Computed values

hybrid DFT (HSE06) predicts that Al at the Ge position adjacent to H in an interstitial position in alpha-quartz germanium oxide in P3_121 (charge +1, spin 1/2, about C1 symmetry, nucleus: Ge with 4 O at 1.72 to 1.83 Å, 1.83 Å from the atom with the most spin) (remark: HSE06, which gave the structure, may spread the hole too far) has a ⁷³Ge NQCC (eQV_zz/h) of -51.1 MHz, an EFG asymmetry parameter η of 0.25, an integrated spin magnetization in the atom's Voronoi volume of -0.009 electrons, a PAW-sphere s spin population of the atom of -0.004 electrons, an integrated p spin density inside the atomic PAW sphere of -0.012 electrons and an integrated d spin density inside the atomic PAW sphere of 0.002 electrons.